r²SCAN run on TiSiO4 (Pmc21) finished: ΔEf = -3.12 eV atom⁻¹